Calculated properties

Within DFT-LDA, Pt3SnS8 (space group C2/m) (+2.4% biaxial strain in (100), no Poisson relaxation) is found to have a me* of 0.41 m_0.
Within r²SCAN, ordered Ca0.5Sr0.5O2 (space group C2/m) (pressure: 12 GPa) is found to have a me* of 0.62 m_0.
C31H19N3 (space group Cc) (at 3 GPa) was studied in HSE06+D3(BJ), where its me* equals 3.88 m_0.
Within r2SCAN+D3(BJ)-ATM, C13H10N4O5 (space group C2) (at 2 GPa) (remark: doubtful) is found to have a me* of 2.87 m_0.
Rb2AgCuTe2 (space group P-6m2) (on the lattice of K2AgCuTe2) was studied in HSE, where its me* equals 0.14 m_0.
Within r²SCAN, Ag3NaFr4S4 (space group C2/m) (pressure: 1 GPa) is found to have a me* of 0.62 m_0.
Within HSE06+D3(BJ), BiBaTe2F (space group C2/m) is found to have a me* of 0.61 m_0.
ordered In0.5Al0.25Ga0.25Se (space group P1) (-1.6% biaxial strain parallel to (010)) was studied in GGA-PBEsol, where its me* equals 0.18 m_0.
Within HISS, LiYRhSb (space group F-43m) is found to have a me* of 0.31 m_0.
Within HSE, 9R-ZnS (space group R3m) is found to have a me* of 0.20 m_0. Experimentally, ZnS (phase not stated) has an electron mass of 0.27 m_e.
YOI (space group R-3m) (-2.4% biaxial strain parallel to (0001)) was studied in r2SCAN+D3(BJ), where its me* equals 1.23 m_0.
ordered InAl0.5Ga0.5Se3 (space group P1) (uniaxially strained by +2.25% along [001]) was studied in BEEF-vdW, where its me* equals 0.17 m_0.
Within r²SCAN, SrCF (space group C2/m) is found to have a me* of 0.87 m_0.
ordered Rb0.5K0.5CuC2 (space group P-4m2) (pressure: 6 GPa) was studied in HSE, where its me* equals 0.32 m_0.
Within DFT-LDA, Ne (space group Fm-3m) is found to have a me* of 0.73 m_0. When Ne (solid, Fm-3m) is measured, the electron mass is 0.5 m_e (from Wannier series of CH3I impurity, impurity exciton spectra).
Ag3NbSeTe3 (space group Ima2) (Cm order with 42% unlike pairs) was studied in r²SCAN (remark: doubtful), where its me* equals 1.08 m_0.
CO2 (space group Pbcn) (pressure: 6 GPa) was studied in r2SCAN+D3(BJ), where its me* equals 0.93 m_0.
Within HSE06+D3, α-WCl6 (remark: doubtful) is found to have a me* of 1.35 m_0.
Within rev-vdW-DF2, H6SeSBr2 (space group R3m) (-1% biaxial strain parallel to (0001)) (remark: doubtful: it relaxed to a cell whose proportions differ from the given one's by over 8%) is found to have a me* of 0.32 m_0.
LaFI2 (space group R3m) was studied in vdW-DF3-opt1, where its me* equals 1.05 m_0.
Within r2SCAN+rVV10, C12H8AgN5O3 (space group C2) (at 3 GPa) is found to have a me* of 1.80 m_0.
Within HISS, Fe4Sb5O13 (space group P-1) (remark: not the ground state; doubtful) is found to have a me* of 2.84 m_0.
Within HSE, wurtzite CdSe (uniaxially strained by +2.4% along [1-100]) is found to have a me* of 0.11 m_0. Experiment gives unstrained CdSe (P63mc) an electron mass of 0.13 m_e (mean value).
TaCsCl6 (space group C2/m) was studied in mBEEF (remark: doubtful), where its me* equals 2.00 m_0.